DFT results

Crystal & Space group & Functional & Result \\
\hline
AgIn$_{2}$GaSn & P4/nmm & r2SCAN & interband contribution to ε$_{2}$ at 3 eV 6.6; interband contribution to ε$_{2}$ at 5 eV 1.9 \\
CaIn$_{3}$ & P6$_{3}$/mmc & r2SCAN & interband contribution to ε$_{2}$ at 0.5 eV 100; interband contribution to ε$_{2}$ at 0.75 eV 77; interband contribution to ε$_{2}$ at 1 eV 71; interband contribution to ε$_{2}$ at 1.25 eV 52; interband contribution to ε$_{2}$ at 1.5 eV 31; interband contribution to ε$_{2}$ at 2 eV 16 \\
ScTiCo & P4/nmm & r2SCAN & interband contribution to ε$_{2}$ at 3 eV 22; interband contribution to ε$_{2}$ at 5 eV 6.9 \\
Rh$_{7}$Sn & Fm$\bar{3}$m & r2SCAN & interband contribution to ε$_{2}$ at 3 eV 14; interband contribution to ε$_{2}$ at 5 eV 5.0 \\
La2PtGa5 & Cmcm & r2SCAN & interband contribution to ε$_{2}$ at 3 eV 18; interband contribution to ε$_{2}$ at 5 eV 7.1 \\
ScCuZn$_{3}$ & P2$_{1}$/m & r2SCAN & interband contribution to ε$_{2}$ at 0.5 eV 100; interband contribution to ε$_{2}$ at 0.75 eV 61; interband contribution to ε$_{2}$ at 1 eV 46; interband contribution to ε$_{2}$ at 1.25 eV 31; interband contribution to ε$_{2}$ at 1.5 eV 23; interband contribution to ε$_{2}$ at 2 eV 18 \\
cerium nickel borocarbide & I4/mmm & r2SCAN & interband contribution to ε$_{2}$ at 0.5 eV 45; interband contribution to ε$_{2}$ at 0.75 eV 23; interband contribution to ε$_{2}$ at 1 eV 21; interband contribution to ε$_{2}$ at 1.25 eV 18; interband contribution to ε$_{2}$ at 1.5 eV 18; interband contribution to ε$_{2}$ at 2 eV 22 \\
A-site-ordered BaPrMn$_{2}$O$_{6}$ & - & r²SCAN+U & interband contribution to ε$_{2}$ at 0.5 eV 2.8; interband contribution to ε$_{2}$ at 0.75 eV 2.8; interband contribution to ε$_{2}$ at 1 eV 2.9; interband contribution to ε$_{2}$ at 1.25 eV 2.8; interband contribution to ε$_{2}$ at 1.5 eV 3.0; interband contribution to ε$_{2}$ at 2 eV 3.4 \\
MgRh$_{2}$B$_{2}$ & Fddd & r2SCAN & interband contribution to ε$_{2}$ at 0.5 eV 46; interband contribution to ε$_{2}$ at 0.75 eV 45; interband contribution to ε$_{2}$ at 1 eV 16; interband contribution to ε$_{2}$ at 1.25 eV 12; interband contribution to ε$_{2}$ at 1.5 eV 21; interband contribution to ε$_{2}$ at 2 eV 20 \\
Sr2MgAg3In4 & P-4m2 & r2SCAN & interband contribution to ε$_{2}$ at 3 eV 7.1; interband contribution to ε$_{2}$ at 5 eV 3.9 \\
Ti$_{6}$CP$_{2}$ & C2/m & r2SCAN & interband contribution to ε$_{2}$ at 3 eV 14; interband contribution to ε$_{2}$ at 5 eV 9.1 \\
NbW$_{4}$Ir$_{5}$ & P4/mmm & r2SCAN & interband contribution to ε$_{2}$ at 0.5 eV 27; interband contribution to ε$_{2}$ at 0.75 eV 19; interband contribution to ε$_{2}$ at 1 eV 18; interband contribution to ε$_{2}$ at 1.25 eV 21; interband contribution to ε$_{2}$ at 1.5 eV 24; interband contribution to ε$_{2}$ at 2 eV 30 \\